missing O atom with 2 H atoms added, near the boundary of amorphous HfO2 on amorphous InGa3Zn2O8, 2.0 Å from interface 1 on the amorphous HfO2 side / HSE06 hybrid DFT (remark: one site in one model; not checked against measurements) / total binding energy with respect to 2 isolated H atoms (positive = stable), with the charge state held at 0 5.67 eV
O vacancy with added 2 H near the interface of amorphous Al2O3 on β-Ga2O3(-201), 1.1 Å from interface 1 on the amorphous Al2O3 side / HISS (remark: one site in one model; includes a wider rearrangement of the stack; not checked against measurements) / binding energy (positive if bound) relative to 2 free H atoms (Fermi level at the CBM of β-Ga2O3) 3.33 eV
an O vacancy with added 2 H near the interface of amorphous SiO2 on amorphous InGaZnO4 (model 2), 2.3 Å into the amorphous InGaZnO4 from interface 1 / HISS (remark: one site in one model; not checked against measurements) / total binding energy with respect to 2 isolated H atoms (positive = stable), with the charge state held at +1 5.38 eV
O vacancy with added 2 H near the interface of SiO2 on the polar faces of 4H-SiC, 0.9 Å from interface 1 on the amorphous SiO2 side, Si-face (0001) 4H-SiC/SiO2 interface / HSE06 hybrid DFT (remark: one site in one model; not checked against measurements) / total binding energy with respect to 2 isolated H atoms (positive = stable), with the charge state held at +1 4.62 eV / total binding energy with respect to 2 isolated H atoms (positive = stable), with the charge state held at 0 4.63 eV / binding energy (positive if bound) relative to 2 free H atoms (Fermi level at mid-gap of 4H-SiC) 4.63 eV / binding energy (positive if bound) relative to 2 free H atoms (Fermi level at the CBM of 4H-SiC) 4.63 eV
missing O atom with 2 H atoms added, near the boundary of amorphous HfO2 on amorphous InGaZn4O7, 1.0 Å from interface 1 on the amorphous HfO2 side / HISS (remark: one site in one model; the defect moves or rebonds away from this site; a lower structure may be missing; the passivant doesn't stay bonded at the defect; its depth differs with its charge; not checked against measurements) / total detachment energy of 2 H to free atoms, Fermi level at the valence band edge of amorphous InGaZn4O7 12.01 eV / −ΔE for the capture of 2 free H atoms, E_F at midgap of a-InGaZn4O7 8.61 eV / E_b relative to 2 free H atoms (positive if bound), E_F at the CBM of a-InGaZn4O7 5.22 eV
missing O atom with 2 H atoms added, near the boundary of amorphous Al2O3 on amorphous InGaZnO4, 6.6 Å from interface 2 on the amorphous InGaZnO4 side / HSE06 hybrid DFT (remark: one site in one model; includes a wider rearrangement of the stack; not checked against measurements) / E_b relative to 2 free H atoms (positive if bound), E_F at the CBM of a-InGaZnO4 5.37 eV
missing O atom with 2 H atoms added, near the boundary of amorphous HfO2 on amorphous In2O3, 2.4 Å from interface 1 on the amorphous In2O3 side / HSE06 hybrid DFT (remark: one site in one model; a lower structure may be missing; not checked against measurements) / total binding energy with respect to 2 isolated H atoms (positive = stable), with the charge state held at +2 5.10 eV
regular Si-Si bond with added 2 H near the interface of SiO2 on Si(001), 0.2 Å from interface 2 on the amorphous SiO2 side / HISS (remark: one site in one model; not checked against measurements) / total binding energy with respect to 2 isolated H atoms (positive = stable), with the charge state held at 0 4.10 eV / binding energy (positive if bound) relative to 2 free H atoms (Fermi level at the VBM of Si) 4.10 eV / binding energy (positive if bound) relative to 2 free H atoms (Fermi level at mid-gap of Si) 4.10 eV / binding energy (positive if bound) relative to 2 free H atoms (Fermi level at the CBM of Si) 4.10 eV
regular Si-Si bond with added 2 H near the interface of Si4O5N2 on Si(001), 1.0 Å on the silicon side of interface no. 1 / r2SCAN meta-GGA (remark: one site in one model; not checked against measurements) / total binding energy with respect to 2 isolated H atoms (positive = stable), with the charge state held at +2 5.84 eV / total binding energy with respect to 2 isolated H atoms (positive = stable), with the charge state held at 0 4.73 eV / binding energy (positive if bound) relative to 2 free H atoms (Fermi level at the VBM of Si) 4.73 eV / binding energy (positive if bound) relative to 2 free H atoms (Fermi level at mid-gap of Si) 4.73 eV / binding energy (positive if bound) relative to 2 free H atoms (Fermi level at the CBM of Si) 4.73 eV
O vacancy with added 2 H near the interface of orthorhombic Hf0.5Zr0.5O2(100) on amorphous SiO2, 0.3 Å deep in the o-phase Hf0.5Zr0.5O2, relative to interface 1 / HISS (remark: one site in one model; includes a wider rearrangement of the stack; not checked against measurements) / total binding energy with respect to 2 isolated H atoms (positive = stable), with the charge state held at +1 4.96 eV
missing O atom with 2 H atoms added, near the boundary of amorphous HfO2 on amorphous In3GaZn2O8, 0.5 Å from interface 2 on the amorphous In3GaZn2O8 side / HSE06 hybrid DFT (remark: one site in one model; not checked against measurements) / total binding energy with respect to 2 isolated H atoms (positive = stable), with the charge state held at 0 4.44 eV
missing O atom with 2 H atoms added, near the boundary of amorphous Al2O3 on amorphous InGaZn4O7, 0.2 Å from interface 2 on the amorphous InGaZn4O7 side / r2SCAN meta-GGA (remark: one site in one model; a lower structure may be missing; the passivant doesn't stay bonded at the defect; includes a wider rearrangement of the stack; not checked against measurements) / total detachment energy of 2 H to free atoms, Fermi level at the valence band edge of amorphous InGaZn4O7 8.50 eV / −ΔE for the capture of 2 free H atoms, E_F at midgap of a-InGaZn4O7 7.18 eV